Computed values

In experiments on ZrO2 (phase not stated), the band gap is 5.8 eV (indirect). At the HSE06 hybrid DFT level, ZrO2 (Pca21) shows a calculated band-gap energy of 5.5 eV.